* Tl2PtCl6 [Fm-3m], substitutional Fe on the Pt site (Fe_Pt), 1 in 4: PBEsol total magnetization of the cell 2 Bohr magnetons, maximum local spin moment 1.694 Bohr magnetons
* RbAuCl4 [C2/c], substitutional Se on the Cl site (Se_Cl) (4-fold site), 1 in 24: WC total magnetization of the cell 1 Bohr magnetons, maximum local spin moment 0.368 Bohr magnetons
* Mg3Cd2ZnTe6 [P-4m2], neutral Cd vacancy (V_Cd), 48-atom cell: PBEsol+D3 (remark: doubtful) total magnetization of the cell 0.079 Bohr magnetons, maximum local spin moment 0.036 Bohr magnetons
* 2H-MoSe2 [P6_3/mmc], substitutional Ga on the Mo site (Ga_Mo), 1 in 8: vdW-DF-cx (remark: doubtful: the moment doesn't fit the electron count, so bands are partly filled on this k-mesh) total magnetization of the cell 0.510 Bohr magnetons, maximum local spin moment 0.089 Bohr magnetons
* cubic KTaO3, substitutional Ag on the Ta site (Ag_Ta), 1 in 8: vdW-DF-C09 (remark: doubtful) total magnetization of the cell 0.465 Bohr magnetons, maximum local spin moment 0.183 Bohr magnetons
* Ni3V2O8 [Cmce], substitutional Ga on the vanadium site (Ga_V), 1 in 4: r²SCAN total magnetization of the cell 10 Bohr magnetons, maximum local spin moment 1.616 Bohr magnetons
* glaserite-type Cs3NaMo2O8, neutral Cs vacancy (V_Cs) (6-fold site), 28-atom cell: PBEsol total magnetization of the cell 1.001 Bohr magnetons, maximum local spin moment 0.194 Bohr magnetons
* Ruddlesden-Popper Sr3Mn2O7, neutral O vacancy (V_O) (site 2 of 3), 48-atom cell: r2SCAN+rVV10 (remark: not the ground state) total magnetization of the cell 26 Bohr magnetons, maximum local spin moment 3.108 Bohr magnetons
* ScOF [Fddd], neutral F vacancy (V_F), 48-atom cell: LDA total magnetization of the cell 1 Bohr magnetons, maximum local spin moment 0.292 Bohr magnetons
* YSc2In3N6 [P4/mmm], neutral Y vacancy, 48-atom cell: r²SCAN total magnetization of the cell 3 Bohr magnetons, maximum local spin moment 0.403 Bohr magnetons
* CaMnF6 [R-3], substitutional Sn on the Ca site (Sn_Ca), 1 in 4: r2SCAN+rVV10 total magnetization of the cell 14 Bohr magnetons, maximum local spin moment 3.135 Bohr magnetons
* Sc2MnTiO6 [R3], substitutional vanadium on the Ti site, 1 in 4: r²SCAN total magnetization of the cell 21 Bohr magnetons, maximum local spin moment 4.213 Bohr magnetons
* CrAuF6 [R-3], neutral native F interstitial (F_i), 32-atom cell: PBEsol total magnetization of the cell 5 Bohr magnetons, maximum local spin moment 1.899 Bohr magnetons
* AgNCO [P2_1/m], substitutional Ni on the Ag site (Ni_Ag), 1 in 8: rev-vdW-DF2+SOC total magnetization of the cell 0.997 Bohr magnetons, maximum local spin moment 0.822 Bohr magnetons, largest orbital moment magnitude on any atom 0.101 Bohr magnetons
* Ba2YO3F [P4/nmm], substitutional Rb on the Ba site (Rb_Ba) (5-fold site), 1 in 8: r²SCAN total magnetization of the cell 0.918 Bohr magnetons, maximum local spin moment 0.180 Bohr magnetons
* YInSe3 [R3c], neutral Y vacancy (V_Y), 30-atom cell: optB86b-vdW total magnetization of the cell 1 Bohr magnetons, maximum local spin moment 0.262 Bohr magnetons
* SrMoO4 [C2/c], substitutional Au on the Mo site (Au_Mo), 1 in 4: PBEsol total magnetization of the cell 3 Bohr magnetons, maximum local spin moment 0.626 Bohr magnetons
* CsSnGaF6 [P1], neutral interstitial H (H_i), 27-atom cell: r²SCAN total magnetization of the cell 1 Bohr magnetons, maximum local spin moment 0.374 Bohr magnetons
* Sr2PtH6 [Cmce], neutral native H interstitial (H_i), 36-atom cell: r2SCAN+rVV10 (remark: doubtful) total magnetization of the cell 0.333 Bohr magnetons, maximum local spin moment 0.091 Bohr magnetons
* tetragonal SiS2 [I-42d], substitutional Cu on the Si site (Cu_Si), 1 in 8: SCAN total magnetization of the cell 1 Bohr magnetons, maximum local spin moment 0.159 Bohr magnetons
* Cd4S3Te [P-4m2], substitutional Sb on the S site (Sb_S) (site 2 of 2), 1 in 12: optB86b-vdW (remark: doubtful) total magnetization of the cell 0.325 Bohr magnetons, maximum local spin moment 0.079 Bohr magnetons
* Sr3Sc4O9 [R3], substitutional Sn on the Sc site (Sn_Sc) (site 2 of 4), 1 in 8: r²SCAN (remark: doubtful: the moment doesn't fit the electron count, so bands are partly filled on this k-mesh) total magnetization of the cell 0.875 Bohr magnetons, maximum local spin moment 0.161 Bohr magnetons
* Na2SrPbCl6 [R3], neutral Na-on-Sr antisite (Na_Sr), 40-atom cell: WC total magnetization of the cell 0.970 Bohr magnetons, maximum local spin moment 0.042 Bohr magnetons
* Tl5F3Br2 [C2/m], substitutional S on the Br site (S_Br), 25% S: rMS-RPBEl (remark: doubtful) total magnetization of the cell 1 Bohr magnetons, maximum local spin moment 0.256 Bohr magnetons
* MgPb4Se5 [C2/m], substitutional Ga on the Pb site (Ga_Pb) (site 1 of 2), 1 in 12: TASK (remark: doubtful) total magnetization of the cell 0.984 Bohr magnetons
* monoclinic Ag2CO3, substitutional Pt on the Ag site (Pt_Ag), 1 in 12: WC total magnetization of the cell 0.992 Bohr magnetons, maximum local spin moment 0.301 Bohr magnetons
* Ba2Mg2Sb2O [P63/mmc], neutral Mg vacancy, 42-atom cell: PBEsol (remark: doubtful: the moment doesn't fit the electron count, so bands are partly filled on this k-mesh) total magnetization of the cell 0.888 Bohr magnetons, maximum local spin moment 0.090 Bohr magnetons
* Sn2Cr3Se8 [C2/m], neutral Cr vacancy (V_Cr) (site 1 of 2), 26-atom cell: HSE06 total magnetization of the cell 13.7 Bohr magnetons, maximum local spin moment 3.248 Bohr magnetons
* PdSiS2Se [C2/m], substitutional Bi on the Se site (Bi_Se), 1 in 6: r2SCAN+rVV10 total magnetization of the cell 1 Bohr magnetons, maximum local spin moment 0.183 Bohr magnetons
* Sc9Al3O2 [P-3m1], substitutional Co on the Al site (Co_Al) (site 1 of 2), 16.7% Co: HSE06 total magnetization of the cell 5.764 Bohr magnetons, maximum local spin moment 2.097 Bohr magnetons
* KInTe2 [I4/mcm], neutral K vacancy (V_K), 32-atom cell: PBEsol+D3(BJ) (remark: doubtful: the moment doesn't fit the electron count, so bands are partly filled on this k-mesh) total magnetization of the cell 0.720 Bohr magnetons, maximum local spin moment 0.042 Bohr magnetons
* Zn4P6N12Se [I-43m], substitutional C on the N site (C_N), 1 in 24: r2SCAN+D3(BJ) total magnetization of the cell 1 Bohr magnetons, maximum local spin moment 0.440 Bohr magnetons